DFT results

Crystal	System	Functional	Remark	Result
bare Cu2O(111)	ordered monolayer of the phosphonic acid C11H25O3P (R-PO(OH)2 → RPO3H* + H*, R = undecyl, H* on a surface anion), 3.23 molecules per nm², 1 per cell	r²SCAN+rVV10 on rev-vdW-DF2 geometries	this kind of calculation missed its lab check; such changes were mostly too negative; a non-stoichiometric surface may be more stable; includes a rearrangement of the surface	work function shift ΔΦ on coating (vacuum-level step, excluding band bending) -0.85 eV
clean Mo(110)	ordered monolayer of the alkyne C8H6 (R-C≡CH → RCC* + ½ H2, R = phenyl), coverage 3.58 molecules nm⁻², 1 per surface cell	r²SCAN+rVV10 on rev-vdW-DF2 geometries	this kind of calculation missed its lab check; such changes were mostly too negative	overlayer-induced change in work function ΔW -0.76 eV
bare Pt(111)	ordered monolayer of the thiol C18H38S (R-SH → RS* + ½ H2, R = octadecyl), 5 molecules per nm², 1 per cell	rev-vdW-DF2	this kind of calculation missed its lab check; such changes were mostly too negative	overlayer-induced change in work function ΔW -2.47 eV
clean Cu(111)	ordered monolayer of the phosphonic acid C18H39O3P (R-PO(OH)2 → RPO3H* + ½ H2, R = octadecyl), coverage 3.64 molecules nm⁻², 1 per surface cell	BEEF-vdW on rev-vdW-DF2 geometries	this kind of calculation missed its lab check; such changes were mostly too negative	overlayer-induced change in work function ΔW -0.80 eV
clean (001) surface of monoclinic WO3	ordered monolayer of the amine C6H7N (R-NH2 → RNH2*, R = phenyl), coverage 3.69 molecules nm⁻², 2 per surface cell	optB88-vdW on rev-vdW-DF2 geometries	this kind of calculation missed its lab check; such changes were mostly too negative	work function shift ΔΦ on coating (vacuum-level step, excluding band bending) -1.71 eV
alpha-phase Al2O3 with a clean exposed (0001) plane	ordered monolayer of the phosphonic acid C11H25O4P (R-PO(OH)2 → RPO3H* + H*, R = 11-hydroxyundecyl, H* on a surface anion), coverage 3.41 molecules nm⁻², 2 per surface cell	rev-vdW-DF2	this kind of calculation missed its lab check; such changes were mostly too negative; protons moved, so the layer isn't quite the equation's product; includes a rearrangement of the surface	work function shift ΔΦ on coating (vacuum-level step, excluding band bending) 0.33 eV
α-SiO2(0001) (quartz) bearing 9.7 geminal Si-OH groups per nm²	ordered monolayer of the silanetriol C2H8O3Si (O-H* + R-Si(OH)3 → O-Si(OH)2R* + H2O, R = ethyl), coverage 4.87 molecules nm⁻², 1 per surface cell	optB88-vdW on rev-vdW-DF2 geometries	this kind of calculation missed its lab check; such changes were mostly too negative; the silanes aren't cross-linked	work function shift ΔΦ on coating (vacuum-level step, excluding band bending) -0.98 eV
clean anatase TiO2(101) surface	ordered monolayer of the phosphonic acid C2H7O3P (R-PO(OH)2 → RPO3H* + H*, R = ethyl, H* on a surface anion), coverage 3.45 molecules nm⁻², 2 per surface cell	BEEF-vdW on rev-vdW-DF2 geometries	this kind of calculation missed its lab check; such changes were mostly too negative	work function shift ΔΦ on coating (vacuum-level step, excluding band bending) -1.43 eV
bare TiN(100) surface	ordered monolayer of the carboxylic acid C11H5F17O2 (R-COOH → RCOO* + ½ H2, R = 1H,1H,2H,2H-perfluorodecyl), coverage 2.8 molecules nm⁻², 1 per surface cell	optB88-vdW on rev-vdW-DF2 geometries	this kind of calculation missed its lab check; such changes were mostly too negative; noisy by about 0.05 eV	overlayer-induced change in work function ΔW 0.90 eV
4H-SiC(0001), with one OH on each top Si atom	ordered monolayer of the silanetriol C18H40O3Si (O-H* + R-Si(OH)3 → O-Si(OH)2R* + H2O, R = octadecyl), coverage 4.07 molecules nm⁻², 1 per surface cell	rev-vdW-DF2	this kind of calculation missed its lab check; on the hexagonally stacked one of this polytype's two terraces; such changes were mostly too negative; the silanes aren't cross-linked	work function shift ΔΦ on coating (vacuum-level step, excluding band bending) 0.77 eV
bare W(110)	ordered monolayer of the thiol C8H18S (R-SH → RS* + ½ H2, R = octyl), 4.04 molecules per nm², 2 per cell	optB88-vdW on rev-vdW-DF2 geometries	this kind of calculation missed its lab check; such changes were mostly too negative; noisy by about 0.05 eV	overlayer-induced change in work function ΔW -2.00 eV
bare monoclinic HfO2(-111)	ordered monolayer of the phosphonic acid C4H11O3P (R-PO(OH)2 → RPO3H* + H*, R = butyl, H* on a surface anion), 4.58 molecules per nm², 2 per cell	optB88-vdW on rev-vdW-DF2 geometries	this kind of calculation missed its lab check; such changes were mostly too negative; a proton has passed between the heads, so the equation gives their average form	work function shift ΔΦ on coating (vacuum-level step, excluding band bending) -1.43 eV